Simulation summary

Cl$_3$Cr$_2$F$_3$ [No. 146], 2D form, number of layers: 1 / rev-vdW-DF2 (remark: doubtful) / electron affinity: 4.99 eV